First-principles data

1. Mo substituting for one Ru atom at a depth of 0.7 Å in Ru(10-10): rev-vdW-DF2 height of Mo relative to the top atomic plane of the clean surface -0.69 Å, off-centre displacement of the molybdenum atom 0.00 Å, Mo–Ru nearest-neighbour distance 2.63 Å, atoms-in-molecules (AIM) charge of molybdenum 0.69 e, maximum atomic displacement d_max in the host 0.04 Å
2. Si-terminated NbSi2(10-12) surface with one Si atom at 0.4 Å depth replaced by Mo: rev-vdW-DF2 height of Mo relative to the top atomic plane of the clean surface -0.11 Å, off-centre displacement of the molybdenum atom 0.53 Å, Mo–Si nearest-neighbour distance 2.50 Å, Mo–Nb nearest-neighbour distance 2.62 Å, atoms-in-molecules (AIM) charge of molybdenum -0.03 e, maximum atomic displacement d_max in the host 1.06 Å
3. Mo substituting for one Al atom at a depth of 4.9 Å in Al/Sc-terminated Al3Sc(111): rev-vdW-DF2 height of Mo relative to the top atomic plane of the clean surface -4.92 Å, off-centre displacement of the molybdenum atom 0.01 Å, Mo–Al nearest-neighbour distance 2.80 Å, Mo–Sc nearest-neighbour distance 2.87 Å, atoms-in-molecules (AIM) charge of molybdenum -1.17 e, maximum atomic displacement d_max in the host 0.12 Å
4. one Mo atom filling a single Cu vacancy 1.0 Å beneath the Al-terminated (001) facet of CuAl2 (θ): rev-vdW-DF2 height of Mo relative to the top atomic plane of the clean surface -0.83 Å, off-centre displacement of the molybdenum atom 0.14 Å, Mo–Al nearest-neighbour distance 2.56 Å, Mo–Cu nearest-neighbour distance 2.65 Å, atoms-in-molecules (AIM) charge of molybdenum -2.41 e, maximum atomic displacement d_max in the host 0.52 Å